Calculated properties

Calculations on a bilayer of H-WSTe (Te-W-S from the bottom) on WSe2 midway between AbA BcB and AbA CaC stacking (sites lettered from the bottom, anions in capitals, strained to a common lattice) with rev-vdW-DF2 (remark: not checked against measurements) yield an electrostatic potential jump from the vacuum below to the vacuum above of -1305.0 mV. Calculations on a bilayer of WSSe (S-W-Se from the bottom) in AbA BaB stacking (sites lettered from the bottom, anions in capitals) with rev-vdW-DF2 (remark: not checked against measurements) yield an electrostatic potential jump from the vacuum below to the vacuum above of 1365.5 mV, a rigid-layer shear mode frequency of 16.7 1/cm and an interlayer breathing frequency ωLB in the rigid-layer model of 28.9 1/cm. With rev-vdW-DF2, we obtain for AbA BcB-stacked Janus bilayer MoSSe (Se-Mo-S/S-Mo-Se) (sites lettered from the bottom, anions in capitals) (remark: not checked against measurements) an electrostatic potential jump from the vacuum below to the vacuum above of -75.5 mV, a rigid-layer shear mode frequency of 20.4 1/cm, an interlayer breathing frequency ωLB in the rigid-layer model of 33.7 1/cm, a splitting between the two highest valence bands at K of 78 meV and a site-averaged interlayer electrostatic potential difference φ_upper − φ_lower of -74.0 mV. Calculations on an AbA CbC-stacked heterobilayer of Janus H-MoSTe (Te-Mo-S from bottom to top) on WSe2 (sites lettered from the bottom, anions in capitals, strained to a common lattice) with rev-vdW-DF2 (remark: not checked against measurements) yield an electrostatic potential jump from the vacuum below to the vacuum above of -1343.0 mV, a rigid-layer shear mode frequency of 8.2 1/cm and an interlayer breathing frequency ωLB in the rigid-layer model of 24.7 1/cm. With rev-vdW-DF2, we obtain for a vdW heterojunction of 1L PtSe2 on 1L GaSe with antiparallel AbbA-BaC stacking order (sites lettered from the bottom, anions in capitals, strained to a common lattice) (remark: not checked against measurements) an electrostatic potential jump from the vacuum below to the vacuum above of -126.7 mV, a rigid-layer shear mode frequency of 12.7 1/cm and an interlayer breathing frequency ωLB in the rigid-layer model of 25.8 1/cm. With rev-vdW-DF2, we obtain for a parallel bilayer of PtS2 on H-MoTe2 in AbA AbC stacking (sites lettered from the bottom, anions in capitals, strained to a common lattice) (remark: not checked against measurements) an electrostatic potential jump from the vacuum below to the vacuum above of -168.1 mV. Calculations on an antiparallel bilayer of HfS2 in AbC AcB stacking (at +4% biaxial strain, sites lettered from the bottom, anions in capitals) with HSE06-D3(BJ) on r2SCAN+rVV10 geometries (remark: not checked against measurements) yield an electrostatic potential jump from the vacuum below to the vacuum above of -10.0 mV. Calculations on an antiparallel bilayer of ZrS2 on GaSe in AbbA BaC stacking (sites lettered from the bottom, anions in capitals, strained to a common lattice) with optB86b-vdW (remark: not checked against measurements) yield an electrostatic potential jump from the vacuum below to the vacuum above of -66.0 mV, a rigid-layer shear mode frequency of 13.0 1/cm and an interlayer breathing frequency ωLB in the rigid-layer model of 32.2 1/cm. Calculations on bilayer 3R-MoS2 with stacking sequence AbA-BcB from bottom to top (at +1% biaxial strain, sites lettered from the bottom, anions in capitals) with HSE06-D3(BJ) on r2SCAN+rVV10 geometries (remark: not checked against measurements) yield an electrostatic potential jump from the vacuum below to the vacuum above of -52.6 mV. Calculations on a bilayer of MoSSe (Se-Mo-S from the bottom) on WSe2 midway between AbA BcB and AbA CaC stacking (sites lettered from the bottom, anions in capitals, strained to a common lattice) with rev-vdW-DF2 (remark: not checked against measurements) yield an electrostatic potential jump from the vacuum below to the vacuum above of -769.5 mV. With HSE06-D3(BJ) on r2SCAN+rVV10 geometries, we obtain for a 5-layer stack of BN in Ab Ca Ab Ba Ac stacking (sites lettered from the bottom, anions in capitals) (remark: not checked against measurements) an electrostatic potential jump from the vacuum below to the vacuum above of 118.8 mV and a 2D polarization Pz (+z upward, normal to the layers) of 1.052 pC/m. With optB86b-vdW, we obtain for two-layer ZrSe2 with antiparallel alignment and atomic planes ordered AbC AcB from bottom to top (at +4% biaxial strain, sites lettered from the bottom, anions in capitals) (remark: not checked against measurements) an electrostatic potential jump from the vacuum below to the vacuum above of 47.3 mV, a rigid-layer shear mode frequency of 13.6 1/cm, an interlayer breathing frequency ωLB in the rigid-layer model of 31.3 1/cm and a site-averaged interlayer electrostatic potential difference φ_upper − φ_lower of 39.3 mV.